Computed values

tetragonal Ti2Ta2Co in No. 139, neutral antisite Ti on the Ta sublattice, 25-atom host supercell, chemical potentials taken from the elemental phases
functional: r²SCAN
remark: doubtful: it includes the strain energy of another functional's geometry
E_f: -0.08 eV

trigonal TiNbCAs in No. 164, neutral antisite Nb on the As sublattice, 32-atom host supercell, chemical potentials taken from the elemental phases
functional: r²SCAN+rVV10
E_f: 4.19 eV

Ca5Ge3 in I4/mcm, neutral Ca vacancy (5-fold site), 32-atom cell, Ge-rich
functional: DFT-LDA
remark: doubtful: it includes the strain energy of another functional's geometry
E_f: 1.45 eV

tetragonal Ba2AgSbO6 in No. 87, neutral Sb vacancy, 50-atom host supercell, chemical potentials taken from the elemental phases
functional: r²SCAN+D3(BJ)
E_f: 10.63 eV

cubic TiFeNiAl in No. 216, neutral Al vacancy, 32-atom host supercell, chemical potentials taken from the elemental phases
functional: PET-OMat-S (machine-learned potential)
E_f: 3.20 eV

triclinic BaFeN3 in No. 2, neutral N vacancy (site 1 of 3), 30-atom host supercell, chemical potentials taken from the elemental phases
functional: mBEEF
remark: doubtful: it includes the strain energy of another functional's geometry
E_f: 0.56 eV

orthorhombic CaTi2IrO8 in No. 65, neutral O self-interstitial, 24-atom host supercell, chemical potentials taken from the elemental phases
functional: OFR2
remark: doubtful: it includes the strain energy of another functional's geometry
E_f: 0.85 eV

trigonal Ca3YAl8 in No. 156, neutral interstitial B, 36-atom host supercell, chemical potentials taken from the elemental phases
functional: HSE
remark: doubtful: it includes the strain energy of another functional's geometry
E_f: 1.43 eV

SrPd2Zn in C2/m, neutral Pd-on-Sr antisite (20-fold site), 36-atom cell, from the pure elements
functional: vdW-DF2
remark: doubtful: it includes the strain energy of another functional's geometry
E_f: 0.61 eV

PbCdOCl2 in P21/c, neutral Cd-on-Pb antisite, 40-atom cell, from the pure elements
functional: r²SCAN
E_f: 1.17 eV

cubic ScNbRuRh in No. 216, neutral antisite Sc on the Ru sublattice, 32-atom host supercell, chemical potentials taken from the elemental phases
functional: vdW-DF2
remark: doubtful: it includes the strain energy of another functional's geometry
E_f: 2.21 eV

rhombohedral Pd2Te3 in No. 166, neutral antisite Te on the Pd sublattice, 35-atom supercell, Te-rich conditions
functional: GGA-PBEsol
E_f: -0.07 eV

monoclinic Pt4SSe3Te4 in No. 6, neutral Se vacancy (site 2 of 3), 24-atom host supercell, chemical potentials taken from the elemental phases
functional: vdW-DF
remark: doubtful: it includes the strain energy of another functional's geometry
E_f: 0.97 eV

orthorhombic Ba8Pt5 in No. 38, neutral Ba vacancy (4-fold site), 26-atom supercell, Pt-rich conditions
functional: HSE
remark: doubtful: it includes the strain energy of another functional's geometry
E_f: 0.18 eV

cubic Bi2Pd in No. 225, neutral antisite Pd on the Bi sublattice, 24-atom supercell, Pd-rich conditions
functional: HSE
remark: doubtful: it includes the strain energy of another functional's geometry
E_f: 0.22 eV

orthorhombic HfZrN2 in No. 59, neutral Hf vacancy, 32-atom host supercell, chemical potentials taken from the elemental phases
functional: vdW-DF2
remark: doubtful: it includes the strain energy of another functional's geometry
E_f: 2.62 eV